Calculated properties

| Crystal | Case | Theory | Remark | Result |
|---|---|---|---|---|
| low-density amorphous form of SiO₂ | one triplet O2 molecule, static geometry at the minimum-energy site of one simulation cell, centre 3.14 Å from the closest atom of the guest-free glass, closest contact O···O = 3.15 Å | r2SCAN+rVV10 | the glass is a bond-switching model; the search can miss sites where the gas takes an electron or reacts | harmonic wavenumber of the guest with the glass held still (highest mode) 1630 cm-1; harmonic wavenumber of the guest with the glass held still (2nd highest mode) 70 cm-1; harmonic wavenumber of the guest with the glass held still (3rd highest mode) 70 cm-1; harmonic wavenumber of the guest with the glass held still (4th highest mode) 60 cm-1; harmonic wavenumber of the guest with the glass held still (5th highest mode) 40 cm-1; harmonic wavenumber of the guest with the glass held still (6th highest mode) 30 cm-1 |
| porous organosilica glass (SiCOH) with Me/Si = 2/3 (simulation cell: Si₂₇C₁₈O₄₅H₅₄) | one Xe atom, at the TS, bottleneck of one cell, d(center–nearest atom) = 2.98 Å in the unperturbed host, guest–host d_min = 3.35 Å for Xe···H | r2SCAN+rVV10 | the glass is a bond-switching model | harmonic wavenumber of the guest with the glass held still (highest mode) 30 cm-1; harmonic wavenumber of the guest with the glass held still (2nd highest mode) 20 cm-1 |